With DFT-PBEsol, we obtain for the neutral gallium vacancy (site 3 of 3) in Ga₄N₃P in Pmn2₁, orthorhombic (32-atom cell, chemical potentials of the pure elements) (remark: doubtful) a ΔE_f of 5.88 eV.
Calculations on the neutral aluminum vacancy (site 2 of 2) in ZnAl₂Se₃Te in P1, triclinic (35-atom cell, chemical potentials of the pure elements) with WC (remark: doubtful: it includes the strain energy of another functional's geometry) yield a ΔE_f of 4.35 eV.
Calculations on a neutral Ga-on-P antisite (next to 2 Ga and 2 In) in InGa6P2As5 in Cm (28-atom cell, from the pure elements) with DFT (LDA) (remark: doubtful: it includes the strain energy of another functional's geometry) yield a ΔE_f of 1.94 eV.
Calculations on neutral interstitial niobium in ordered ScTa₀.₅Nb₀.₅O₄ in P2, monoclinic (24-atom cell, chemical potentials of the pure elements) with DFT (LDA) (remark: doubtful: it includes the strain energy of another functional's geometry) yield a ΔE_f of 2.48 eV.